Within HSE06, Al on In's site in bixbyite In2O3 in Ia-3 (S6-symmetric In site, charge +2) (remark: rough, as an atom is too loosely held to be harmonic) is found to have an on-site force constant of Al (softest direction) of 7.7 eV/Å², an on-site force constant of Al (intermediate direction) of 19.2 eV/Å² and an on-site force constant of Al (stiffest direction) of 25.3 eV/Å².

An O atom (neighbours Ga at 1.94 Å (which has 4 O), Zn at 2.07 Å (4 O), In at 2.08 Å (4 O), Zn at 2.18 Å (4 O)) in amorphous InGaZnO4 with a low mass density of 4.75 g cm⁻³ (pristine, quenched model 8) was studied in HSE06 ΔSCF on r2SCAN geometries (remark: not checked against measurements; a learned potential made the glass), where its core-level O 1s binding-energy shift (relative to its element's mean in the defect-free film) equals 0.54 eV.

Within HSE06, Ti_i in 4H-silicon carbide in P63mc (4H polytype, charge state +1, S = 3/2, approximately C_3v symmetry) is found to have a net spin on all the C atoms of 0.74 electrons, a net spin on all the Si atoms of 0.71 electrons and a net spin on all the Ti atoms of 1.55 electrons.

Within r2SCAN, Zn solute atom at the Σ3 (112) symmetric tilt grain boundary about [1-10] in fcc Cu (on the most open Cu site of the GB, 1 solute/0.63 nm²) (remark: this method missed its lab check) is found to have a segregation energy from a substitutional site in bulk Cu (negative if bound) of -0.07 eV.

substitutional P at a site 2.2 Å below the Ti(0001) surface was studied in rev-vdW-DF2 (remark: magnetic, but relaxed without spin; run without spin, though it may be magnetic), where its height of P above the clean surface's top atoms equals -2.32 Å, its displacement of P from the lattice site equals 0.33 Å, its distance from P to the nearest Ti equals 2.49 Å, its Bader charge of P equals -1.84 e and its largest displacement of a host atom equals 0.61 Å.

adsorbed atomic Sc on Al/Sc-terminated Al3Sc(111) (L1_2 structure) (unreconstructed surface) was studied in RPBE (remark: the same calculation in r2SCAN missed its lab check on pure metals' adatoms), where its migration barrier equals 0.48 eV and its activation energy of diffusion, formation plus migration (stoichiometric crystal at 300 °C) equals 1.98 eV.

Within r2SCAN, polar orthorhombic (Pca21) ZrO2 with Gd on 12.5% of the cation sites, Ti on 6.25% of the cation sites and compensating vacancies on 3.12% of the O sites (stress-free, one quasi-random Zr26Gd4Ti2O62 cell) (remark: not checked against measurements; the polar phase is strongly distorted) is found to have a Hill bulk modulus of 198 GPa and a Hill shear modulus of 86 GPa.

interstitial Ru in amorphous In2O3 (charge state +4, EF at midgap, averaged over the lowest-energy site of each cell) was studied in PBEsol on r2SCAN geometries (remark: not checked against measurements; a learned potential made the glass; an electronic state is unsure; charge or spin leaves the guest in some cells), where its solution energy (against bulk Ru) equals -2.32 eV and its solution energy (against a free Ru atom) equals -10.08 eV.

The etch step (*Si)2(*SiH)Si(CH3) + HCl(g) → (*Si)2SiCl(CH3) + *SiH2 (HCl breaking the Si-Si dimer bond) on Si(100)-(2×1), with one H on each dimer atom (1.18 nm² cell) was studied in transition-state theory on HSE06-D3(BJ)//r2SCAN+rVV10 (remark: r2SCAN+rVV10 missed its lab check on barriers), where its log10 of the rate of crossing the barrier in s⁻¹ (from the gas at 1 Torr, per free site, 25 °C) equals -16.6, its log10 of the rate of crossing the barrier in s⁻¹ (from the gas at 1 Torr, per free site, 250 °C) equals -8.3, its log10 of the rate of crossing the barrier in s⁻¹ (from the gas at 1 Torr, per free site, 600 °C) equals -3.7, its log10 of the rate constant of crossing the barrier in s⁻¹ (from the adsorbed state, 25 °C) equals -10.2 and its log10 of the rate constant of crossing the barrier in s⁻¹ (from the adsorbed state, 250 °C) equals -0.8.

Zr_Ta in ferroelectric lithium tantalate (best-case growth conditions for incorporation, μ_Zr = -9.04 eV and μ_Ta = -8.51 eV with the elemental standard states as zero) was studied in r2SCAN with HSE06 band edges + a polaron self-interaction correction (remark: not checked against measurements), where its formation energy with Fermi level at valence band top (charge 0) equals 2.12 eV.

the gas-phase dissociation Fe(OH)⁻ → Fe⁻ + OH was studied in ωB97M-V//ωB97X-D3(BJ) (remark: not checked against measurements; unsure, as CCSD(T) disagrees), where its dissociation energy at 0 K equals 4.42 eV.

Within a collision-limit estimate on CCSD(T)//PBE0-D3(BJ), the gas-phase reaction TiCp(NH2)3 → TiCp(NH2)2 + NH2 (remark: not checked against measurements) is found to have a log10 of an upper bound on the high-pressure rate constant in s⁻¹ (200 °C) of -16.2, a log10 of an upper bound on the high-pressure rate constant in s⁻¹ (300 °C) of -10.0 and a log10 of an upper bound on the high-pressure rate constant in s⁻¹ (400 °C) of -5.7.